| Compound | Symmetry | System | Method | Remark | Shortest Ta–P separation, defect charge -1 [Å] | off-centre displacement of the Ta atom at charge -1 [Å] |
|---|---|---|---|---|---|---|
| ordered Ga0.75Al0.25P | No. 215 | Ta_Al, atomically ordered alloy | r²SCAN | this charge state isn't settled | 2.41 | 0.00 |